Calculated properties

When interstitial O atom in the vicinity of the a-HfO2/a-InGaZnO4 interface (3.2 Å into the amorphous HfO2 from interface 2, bonded to 1 Hf + 1 O at charge +2, bonded to 1 Ga + 2 In + 1 Zn at charge -2) is calculated with HISS (remark: one site in one model; the defect moves or rebonds away from this site; not converged with the cell's size; its depth differs with its charge; the same calculation in HSE06 missed its lab check), the transition level above valence band of amorphous InGaZnO4 (+2/0) is 1.56 eV and the transition level above valence band of amorphous InGaZnO4 (0/-2) is 2.35 eV.
We ran r2SCAN on an O atom (bonded to 2 In and 2 Zn; 3.04 Å from the defect) at interstitial H (charge +1; as a hydroxyl; nearest metals Zn at 2.4 Å, Zn at 2.5 Å, Zn at 2.6 Å, In at 2.7 Å and Zn at 3.0 Å) in amorphous indium zinc oxide with an atomic In:Zn ratio of 1:2 (remark: not checked against measurements; a learned potential made the glass; without the cell's charged background, about 0.2 eV higher per unit of positive charge; with the core hole its sign may differ) and found that its initial-state O 1s binding-energy shift (relative to its element's mean in the defect-free film) is 0.12 eV and its initial-state O 1s binding-energy shift (relative to the same atom without the defect) is 0.02 eV.
When the neutral complex [MoO(C3H2O4)(OH)(H2O)2] in water (distorted octahedral, doublet, ligand bound by 2 carboxyl O; ligand, in any protonation state: malonate) is calculated with B3LYP-D4/C-PCM with no outer waters, the highest harmonic wavenumber is 3831 cm-1.
When the band of the Si-Si stretch of SiH3 bonded to Si (mixed with the motion of the slab's own bonds; one mode per cell) at the reacting site after the step Si2H6(g) → Si2H5* + H* (at the two atoms of one dimer (bare Si and bare Si)) on clean Si0.25Ge0.75(001)-2×1 (2.5 nm² cell) is calculated with r2SCAN+rVV10 (remark: the product may have lower forms), the mean length of the stretching bonds is 2.344 Å, the Cartesian force constant between the bond's two atoms (along the bond) is 9.2 eV/Å² and the share of the named motion in the band is 48 %.
When a Ti atom (in C6H18N3Ti; bonded to 3 N, and to 2 Ni of the surface) of the adsorbed product of the step Ti(NMe2)4 → Ti(NMe2)3* + NMe2* on clean Ni(111) (coverage 1.20 per nm²) is calculated with r2SCAN ΔSCF on r2SCAN+rVV10 geometries (remark: not checked against measurements; the product may have lower forms; less sure for a transition metal in a compound), the core-level Ti 2p3/2 binding-energy shift (relative to Ti bonded to 4 N in gaseous Ti(NMe2)4, after adding the adsorbate-free surface's work function) is -0.90 eV, the initial-state part of the Ti 2p3/2 shift (relative to Ti bonded to 4 N in gaseous Ti(NMe2)4, after adding the adsorbate-free surface's work function) is 2.09 eV and the final-state (screening) part of the Ti 2p3/2 shift (relative to Ti bonded to 4 N in gaseous Ti(NMe2)4, after adding the adsorbate-free surface's work function) is -2.99 eV.
When an O atom (bonded to C; accepting 2 H bonds from O) of intact adsorbed hexafluoroacetylacetone (enol) on hydroxylated monoclinic HfO2(-111), with 2.3 terminal OH, 2.3 bridging OH and 2.3 H2O per nm² (coverage 0.76 per nm²) is calculated with PBEsol ΔSCF on r2SCAN+rVV10 geometries (remark: not checked against measurements; at best metastable, as a reacted form is lower; a bond of the surface opens), the core-level O 1s binding-energy shift (relative to O bonded to C in gaseous Hhfac) is -2.53 eV.
We ran ωB97M-V//r2SCAN+rVV10 on the reaction O-ZnMe* + H2O → O-Zn(OH)* + CH4 (co-reactant's ligand exchange; following O-H* + ZnMe2 → O-ZnMe* + CH4; the grafted Zn is bonded to one O and two OH of the surface) on hydroxylated (010) surface of β-Ga2O3 with terminal and bridging OH densities of 5.8 and 5.8 nm⁻², respectively (1.37 nm² cell) (remark: r2SCAN+rVV10 missed its lab check on barriers) and found that its activation barrier (from the adsorbed state) is 1.21 eV, its transition-state energy (relative to the separated reactants) is 0.44 eV and its reverse barrier (from the adsorbed products) is 0.66 eV.
We ran r2SCAN on HSE06 geometries on an Ag_{Ge} center in argutite (GeO2) (charge 0, spin 1/2, about D2h symmetry, nucleus: O with 2 Ge at 1.86 to 1.90 Å and 1 Ag at 1.97 Å, 1.97 Å from the atom with the most spin, mean of 4 alike) (remark: in a test radical the isotropic part was over 25% off the all-electron value) and found that its isotropic ¹⁷O hyperfine coupling a is -21.4 MHz and its axial ¹⁷O hyperfine coupling b (A∥ = a + 2b) is -7.05 MHz.
When interstitial O in the subsurface of Al/Ru-terminated RuAl(110) (the most weakly bound atom of an adsorbed layer of 5.3 O atoms/nm² (4 per cell), with the others left on the surface, most stable site 2.15 to 4.3 Å deep) is calculated with r2SCAN+rVV10 on rescaled rev-vdW-DF2 geometries (remark: the same calculation in rev-vdW-DF2 missed its lab check on pure metals; the slab may have a lower magnetic state), the energy relative to O on the surface is 2.33 eV.
When the band of the umbrella of CH3 bonded to Si (3 modes per cell) at the reacting site after the step SiHMe3 → SiMe3* + H* on bare Ir(111) (1.0 nm² cell) is calculated with r2SCAN+rVV10 (remark: not checked against measurements; the product may have lower forms), the infrared intensity (per cell, field normal to the surface) is 4.0 km/mol.
When Li_Ta substitutional defect in amorphous Ta75Si25 (mean over sites) is calculated with RPBE on r2SCAN geometries (remark: not checked against measurements; a learned potential made the glass), the substitution energy (against bulk Li and bulk Ta) is 0.84 eV.
We ran r2SCAN+rVV10 on rescaled rev-vdW-DF2 geometries on a single tantalum atom substituted into the ruthenium lattice 0.3 Å beneath the (10-11) face (remark: the same calculation in rev-vdW-DF2 missed its lab check on pure metals) and found that its substitution energy (Ta taken from solid Ta, Ru returned to solid Ru) is -0.83 eV and its segregation energy (from the like site 4.4 Å deep, negative if this site is favored) is -0.04 eV.
We ran ωB97M-V/SMD//B3LYP-D4 on Ti-O cleavage by aqueous acetic acid in a Ti(OH)3-OTi(OH)3 cluster representing TiO2 (3 further explicit waters, etchant at 1 mol/L, a path on which the metal first binds the new group) (remark: this method missed its lab check; no saddle was found, so a constrained structure stands in for it; includes the metal's uptake of water; the metal may hold too few waters; forms with a further bridge, which can be much lower, were left out) and found that its electronic energy of the third transition state relative to the separated reactants (Ti-O breaks) is -66.7 kJ/mol.
We ran r2SCAN on an O atom (neighbours Ga at 1.83 Å (which has 4 O), Zn at 1.99 Å (4 O), In at 2.08 Å (3 O); 3.24 Å from the defect) at an O vacancy holding one H (charge 0; as H on metal; the missing O was bonded to 1 Ga and 2 Zn; nearest metals Ga at 1.9 Å, Zn at 2.0 Å, Zn at 2.3 Å, In at 2.8 Å and Zn at 3.5 Å) in amorphous In-Ga-Zn-O (In:Ga:Zn = 1:1:4) (remark: not checked against measurements; a learned potential made the glass; it may ionize in a larger cell; this form is never the stable one in HSE06) and found that its isotropic ¹⁷O hyperfine coupling is -70.2 MHz, its principal ¹⁷O hyperfine value (smallest in size) is -58.0 MHz, its principal ¹⁷O hyperfine value (middle in size) is -58.2 MHz and its principal ¹⁷O hyperfine value (largest in size) is -94.2 MHz.
We ran r2SCAN on yttrium diffusion by exchange with a vacancy in MoN [No. 62] (on Mo's site, paired with a vacancy of Mo, axes b < c < a) (remark: not checked against measurements; the perfect host can distort, which makes this less sure; a structure wasn't relaxed in its final electronic state) and found that its solute-vacancy binding energy (positive if they attract) is 1.02 eV.
We ran PBEsol on Al_5/β-Si3N4(10-10) with surface NH2 and NH densities of 4.5 and 4.5 nm⁻², respectively (lowest form found, unreacted with the surface) (remark: the same calculation in r2SCAN+rVV10 missed its lab check; may include a change of the surface itself) and found that its binding energy per atom against isolated adatoms (positive if bound) is 1.20 eV and its energy to detach one atom as an isolated adatom is 1.17 eV.
When a surface Ta atom (bonded to 5 N, and to O of the adsorbate; 0.6 Å below the adsorbate-free surface's top heavy atom; one of 2 alike) beside intact adsorbed EtCOOH on bare cubic TaN(100), distorted (coverage 0.65 per nm²) is calculated with RPBE ΔSCF on r2SCAN+rVV10 geometries (remark: its lab check passed, but had no case like this; the thin slab distorts; the surface is metastable, as it has a lower form; the slab is probably too thin, so it may be 0.4 eV off; at best metastable, as a reacted form is lower), the core-level Ta 4f7/2 binding-energy shift (relative to the substrate's own line) is -0.16 eV.
We ran r2SCAN on a Ga atom (bonded to 4 O; 2.80 Å from the defect) at an O vacancy holding two H (charge 0; as two H on metals; the missing O was bonded to 1 Ga and 3 Zn; nearest metals Ga at 1.6 Å, Zn at 2.1 Å, Zn at 2.2 Å, Zn at 3.0 Å and Zn at 3.5 Å) in amorphous gallium zinc oxide with an atomic Ga:Zn ratio of 1:5 (remark: not checked against measurements; a learned potential made the glass; includes a lasting rearrangement of the glass; with the core hole its sign may differ) and found that its initial-state Ga 1s binding-energy shift (relative to its element's mean in the defect-free film) is -0.20 eV and its initial-state Ga 1s binding-energy shift (relative to the same atom without the defect) is -0.05 eV.
We ran LAK on r2SCAN geometries on a Zn atom (bonded to 4 O at 1.92 to 2.20 Å) in amorphous gallium zinc oxide with an atomic Ga:Zn ratio of 5:1 (defect-free, quenched sample 4) (remark: such values missed their lab check; a learned potential made the glass) and found that its quadrupole coupling C_Q of ⁶⁷Zn is 46.2 MHz.
We ran ωB97M-V//ωB97X-D3(BJ) on the gas-phase dissociation InMe2(iPr-amd)⁺ → InMe(iPr-amd)⁺ + CH3 (iPr-amd: N,N'-diisopropylacetamidinato) (remark: not checked against measurements) and found that its dissociation energy at 0 K is 1.05 eV.
When an O atom (bonded to 2 In, 1 Ga and 1 Zn; 3.55 Å from the defect) at interstitial H (charge -1; as H on metal; nearest metals Ga at 1.7 Å, In at 2.1 Å, In at 2.1 Å, In at 2.9 Å and Ga at 3.2 Å) in amorphous In-Ga-Zn-O (In:Ga:Zn = 3:2:1) is calculated with HSE06 on r2SCAN geometries (remark: such values missed their lab check; a learned potential made the glass; usually not the lowest form at this charge), the quadrupole coupling C_Q of ¹⁷O is 2.98 MHz.
We ran r2SCAN molecular dynamics on a primary knock-on oxygen atom in N2OSi2 (sinoite structure, axes c < b < a, bonded to 2 Si, 200-atom cell at 0 K, kicked along [-0.15 1 0.99], 64° from pointing at a bonded neighbour, on a line that passes 0.7 Å from the O atom 3.3 Å ahead, one trajectory after a recoil of 15.7 eV) and found that its closest O-Si approach in the cell is 1.49 Å and its closest Si-Si approach in the cell is 2.34 Å.
We ran r2SCAN+rVV10 on the reaction AlCl3(g) + H* → AlCl2* + HCl(g) (exchange with a surface group; the molecule's Cl atom bonds to the surface group's H atom, and the rest of the molecule stays on the surface) at a surface N adatom on GaN(0001)-(2×2):H with N adatoms (1.05 nm² cell) (remark: not checked against measurements; a lower path may exist; no saddle was found) and found that its activation barrier (from the adsorbed state) is 3.80 eV.
When an O_{i} center in hexagonal La2O3 [No. 164] (net spin 0 μB at charge +2 and 1 μB at charge +1, in a metastable form at charge +1) is calculated with DD-r2SCAN (remark: one charge is never the lowest (negative U); one vibration describes it poorly; the host also self-traps holes; such barriers missed their lab check, and real ones can be far lower), the classical capture barrier from the configuration-coordinate curves (hole capture at charge +1) is 0.37 eV.
We ran rev-vdW-DF2//r2SCAN+rVV10 on the reaction Zn (adatom) + Ga (top layer) → Zn (top layer) + Ga (adatom) (an adatom's exchange into the top layer) on clean GaP(110) surface (1.25 nm² cell) (remark: not checked against measurements) and found that its reaction energy is -0.08 eV.
We ran transition-state theory on r2SCAN+rVV10 on a single Al adatom on 3% biaxially tensile-strained Au(111) (remark: not checked against measurements; the adatom is metastable, as it's lower once it enters or rearranges the surface; only a scale, as the barrier is under 3 kT) and found that its rate per path of hopping in the easiest direction (400 °C) is 5.2e+11 s⁻¹.
We ran DD-RSH-CAM on a W_{Ga} center in ordered Ga0.875Al0.125As [No. 216] (an ordered alloy, on the 4a site with 4 As neighbours at a mean 2.46 Å) and found that its emission width at 300 K (hole capture at charge 0) is 0.23 eV.
When the gas-phase dissociative electron attachment e⁻ + SePhCl → SePh + Cl⁻ is calculated with ωB97M-V//ωB97X-D3(BJ) (remark: not checked against measurements), the thermochemical threshold energy at 0 K is -1.10 eV.
We ran r2SCAN+rVV10 on the band of the Si-O stretch of O bonded to C and Si (mixed with the C-C stretch of CH3 bonded to C; one mode per cell) at the reacting site after the step O-H* + SiMe3(OEt) → O-SiMe2(OEt)* + CH4 on amorphous SiO2 with 4.1 OH per nm² (1.5 nm² cell) (remark: one small patch, and a learned potential made the glass; the product may have lower forms) and found that its mean length of the stretching bonds is 1.663 Å, its Cartesian force constant between the bond's two atoms (along the bond) is 20.8 eV/Å² and its share of the named motion in the band is 29 %.
When the reaction NiCp(NO)* → Ni(Cp)* + NO* on Ni/Si-terminated NiSi(111) precovered with 2.6 Si per nm² (1.16 nm² cell) is calculated with RPBE//rev-vdW-DF2 (remark: an adsorbed state may be short-lived), the activation barrier from the adsorbed reactant is 0.05 eV.
We ran RPBE//rev-vdW-DF2 on the reaction HCOOH* → HCO* + OH* on Mo(321) precovered with 1.8 acac per nm² (1.67 nm² cell, acac: acetylacetonate) (remark: the layer has a lower arrangement that the search missed; the clean surface's cell may differ in width) and found that its energy of the transition state less that on the clean surface, both relative to the gas is 0.19 eV.
When a Sr_{Hf}-N_{O} pair in ordered Hf0.5Zr0.5O2 [No. 7] (polar orthorhombic phase, Hf and Zr in alternate (001) planes, charge 0, spin 1/2, on the O site with 2 Hf and 1 Zr at a mean 2.11 Å, about C1 symmetry, nucleus: Zr with 6 O at 1.99 to 2.26 Å and 1 N at 2.19 Å, 2.19 Å from the atom with the most spin) is calculated with DD-PBE0 on HSE06 geometries, the quadrupole coupling eQVzz/h of ⁹¹Zr is -35.2 MHz and the net spin on the atom (in its Voronoi cell) is -0.009 electrons.